First-principles data

Calculations on NaInS2 in Pna21, No. 33 with r2SCAN meta-GGA yield a calculated minimum direct band gap of 2.61 eV.
Calculations on TaGa3 in I4/mmm, No. 139 with r2SCAN meta-GGA yield a bulk resistivity at room temperature of 26.1 μΩ cm.
Calculations on LiInSb in F-43m, No. 216 with r2SCAN meta-GGA yield a formation enthalpy of -0.23 eV per atom.
With r2SCAN meta-GGA, we obtain for BaMgPt2 in I4/mcm, No. 140 a mean atomic volume of 23.0 A^3/atom.
With r2SCAN meta-GGA, we obtain for Na3IrF6 in R-3 an electronic dielectric constant of 2.15.
With r2SCAN+rVV10, we obtain for InGa3AsP3 in Amm2, No. 38 a larger of the average electron and hole effective masses of 0.29 m_e.
With r2SCAN meta-GGA, we obtain for CuGa5Se8 in P-4, No. 81 a net magnetization of 0.00 μB per atom.
Calculations on LiPN2 in I-42d, No. 122 with GW (G₀W₀@r2SCAN) yield a calculated bandgap of 5.94 eV.